Simulation summary

According to r2SCAN+rVV10, the random-alloy phase of ZnxCr1−xTe (x = 0.633) (space group F-43m) has an atomic volume of 29 Å3/atom.